With RPBE on r2SCAN geometries, we obtain for slip on (001) with slip vector [100] in Ni2Si (dinickel silicide) in Pnma (0.64 Å gap between the atomic planes sheared past each other, unit cell with b < a < c) (remark: not checked against measurements) an unstable stacking-fault energy, relaxed only along the normal of 1334 mJ/m². With LDA on r2SCAN geometries, we obtain for 1/2[1-10](111) slip in InSb (indium(III) antimonide) in F-43m (slip between the closely spaced atomic planes (glide set)) (remark: not checked against measurements) an unstable stacking-fault energy, relaxed only along the normal of 2256 mJ/m².